tetragonal LiBiCrO₄ (P4₃22) | r²SCAN | largest spin moment on one atom 1.890 μB